{"formula": "silicon vacancy on the silicon/tungsten-terminated (110) face of WSi2 in the C11b structure", "case": "bulk-terminated surface", "xc": "DFT (r2SCAN)", "remark": "not checked against measurements; this ideal face wouldn't be stable in equilibrium", "ν_0 along [-110] from the Vineyard formula [THz]": 9.4, "size of the imaginary frequency along the reaction coordinate at the transition state, migration along [-110] [THz]": 1.3}